Simulation summary

Li₃CoFeS₄ (P1) | derived from the RPA on formation and cohesion (on r2SCAN's orbitals) | heat of formation per weight by the RPA 3.125 kJ/g
LaYRhAl₄Si₂ (Amm2) | derived from the RPA on formation and cohesion (on r2SCAN's orbitals) | heat of formation per weight by the RPA 0.909 kJ/g
ZrMo₃B₂C₂ (Amm2) | derived from the RPA on formation and cohesion (on r2SCAN's orbitals) | heat of formation per weight by the RPA 0.902 kJ/g
Nb3Ru5B2 (P4/mbm) | derived from the RPA on formation and cohesion (on r2SCAN's orbitals) | heat of formation per weight by the RPA 0.583 kJ/g
Sc₃S₄ (C2/m) | derived from the RPA on formation and cohesion (on r2SCAN's orbitals) | heat of formation per weight by the RPA 5.462 kJ/g
Ba₅TeS₄ (P6₃/mmc) | derived from the RPA on formation and cohesion (on r2SCAN's orbitals) | heat of formation per weight by the RPA 2.395 kJ/g